Computed values

GaP, vacancy on the Ga sublattice (VGa), spin state with total moment 1 μB for defect charge -2 and 0 μB for defect charge -3 by r2SCAN meta-GGA => mass-weighted lattice relaxation ΔQ between the -2 and -3 charge states 2.23 amu^½ Å, largest atomic displacement between the -2 and -3 charge states 0.17 Å
EtSH adsorbed on Ge(111), with one Cl on each top Ge atom, coverage 0.80 × 10¹⁴ cm⁻², molecular state by rev-vdW-DF2//r2SCAN+rVV10 (remark: not checked against measurements) => E$_{ad}$ (negative values indicate attraction to the surface) -0.25 eV
OH-terminated α-cristobalite SiO$_2$(101) with 4.9 OH nm⁻² as single silanols, reaction O-H* + ZnMe2 → O-ZnMe* + CH4 (first ligand exchange), A$_{cell}$ = 1.63 nm² by transition-state theory on rev-vdW-DF2//r2SCAN+rVV10 (remark: r2SCAN+rVV10 missed its lab check on barriers) => decadic logarithm of the unimolecular rate constant (s⁻¹) for reaction of the adsorbed complex at 300 °C 7.9, decadic logarithm of the unimolecular rate constant (s⁻¹) for reaction of the adsorbed complex at 400 °C 8.5
N on O's site near the interface of amorphous SiO$_2$ on amorphous InGaZnO$_4$ (model 2), in the amorphous InGaZnO$_4$, 1.5 Å away from interface 1 by HSE06 hybrid DFT (remark: one site in one model; the glass itself may hold the carrier; includes a wider rearrangement of the stack; an unsure charge correction; this method missed its lab check) => (+5/+1) charge transition level above the VBM of amorphous InGaZnO$_4$ 1.95 eV